DFT results

## RuRhCoAl3 (space group P3m1), (11-20) surface, 4.1 Å film
r²SCAN results
vacuum work function: 4.77 eV